{"compound": "Ti2NiAl3", "space_group": "P63/mmc", "method": "SevenNet-0 (machine-learned potential)", "volume [Å³ per atom]": 14.9}